Formula	Symmetry	System	Theory	Remark	Result
TiCo	Pnma	(100) surface, 5.2 Å film	HISS	-	D(E) averaged from about 0.2 eV below to about 0.2 eV above E_F 0.250 states/eV per atom
SiTe2	-	Sb substituting for Si in a sheet, 1 in 8	BLYP	doubtful	vacuum work function 4.6 eV
HfWO4	Cmmm, no. 65	-	SevenNet-0 (machine-learned potential)	doubtful: it relaxed to a cell whose proportions differ from the given one's by over 8%; without LO-TO splitting	ω_max(Γ) 687 cm-1
ZrFe10Si2	C2/m	Ga substituting for Si, 1 in 4	DFT (PBEsol)	-	D(E) averaged from about 0.4 eV below to about 0.4 eV above E_F 0.949 states/eV per atom; near-E_F spin polarization -12.95 %; cell spin magnetic moment 36.64 μB; maximum local spin moment 2.222 μB
IrCo4Ni3	P3m1, no. 156	-	MACE-MPA-0 (machine-learned potential)	-	mean atomic volume 12 A^3/atom
Hf2Zr2N3	P-1, no. 2	S_{N} (next to 2 Hf and 4 Zr), 1 of 12 replaced	DFT (PBEsol)	-	energy of substitution 2.1 eV
ordered In0.2Ga0.2Al0.6Sb (11-20)	R3m, no. 160	8.8 Å thick film	DFT-LDA	-	valence band maximum below the vacuum level 5.0 eV
Sc4RuCu2Ga	R-3m	neutral Ga-on-Sc antisite (next to 4 Cu, 1 Ga, 3 Ru and 6 Sc), 32-atom cell, from the pure elements	r²SCAN+SOC	-	defect formation enthalpy ΔH_f 0.6 eV